Calculated properties

Calculations on tetragonal GaRh2CaGe (P4/nmm, No. 129) with DFT (r2SCAN) yield a closest Rh–Ge contact distance of 2.43 Å, a closest Rh–Ga contact distance of 2.50 Å and a closest Ca–Rh contact distance of 3.18 Å.

With DFT (r2SCAN), we obtain for orthorhombic ZnBa3 (Pnma, No. 62) a closest Ba–Zn contact distance of 3.42 Å.